Q: What does r²SCAN on HSE06 geometries give for a complex of the O vacancy and a H interstitial defect in α-alumina (charge 0, spin 1/2, about C1 symmetry, nucleus: Al with 1 H at 1.81 Å and 5 O at 1.85 to 2.04 Å, 3.6 Å from the atom with the most spin) (remark: this charge is never the stable one)?
A: The ²⁷Al quadrupolar coupling constant is 4.06 MHz and the Voronoi atomic spin population ρ is 0.012 electrons.

Task: estimate the DFT-HSE06 result for a Mg dopant on an Al site in 2H-aluminum nitride (charge 0, spin 1/2, about C3v symmetry, nucleus: Al with 4 N at 1.84 to 1.91 Å, 3.78 Å from the atom with the most spin, mean of 6 alike) (remark: the sign means little, as η is near 1).
Answer: ²⁷Al quadrupolar coupling constant -3.69 MHz and asymmetry parameter η 0.98